DFT results

Q: What does r2SCAN+rVV10 give for wurtzite AlN with B on 16.7% of the cation sites ((0001) film at 0% biaxial strain, one quasi-random Al40B8N48 cell, lowest unconstrained path found for polarization reversal in 48 formula units)?
A: The VTS per cation is 19.42 Å³, the c/a at the transition state is 1.631 and the calculated bandgap energy (at the transition state) is 4.6 eV.

Q: What does r2SCAN+rVV10 give for polar orthorhombic (Pca21) HfO2 with V on 12.5% of the cation sites and N on 6.25% of the anion sites (stress-free, one quasi-random Hf28V4O60N4 cell)?
A: The volume/cation is 33.24 Å³ and the d_polar, anion average, referenced to fluorite sites is 0.183 angstrom.

Task: estimate the r2SCAN+rVV10 result for polar orthorhombic (Pca21) ZrO2 with Ga on 6.25% of the cation sites and F on 3.12% of the anion sites (stress-free, one quasi-random Zr30Ga2O62F2 cell, uniform polarization reversal with oxygen crossing the cation planes, through Pbcm).
Answer: VTS per cation 32.91 Å³ and calculated bandgap energy (at the transition state) 4.5 eV

Q: What does r2SCAN+rVV10 give for Ga:Hf0.5Zr0.5O2 in the antipolar Pbca phase, 6.25 cation% Ga, with compensating V_O on 1.56% of O sites (clamped to the polar phase's (001) plane at +1% biaxial strain, in its own lowest orientation, one quasi-random Hf15Zr15Ga2O63 cell)?
A: The volume/cation is 33.38 Å³ and the average in-plane normal stress, (σ1 + σ2)/2, tension positive is 3.5 GPa.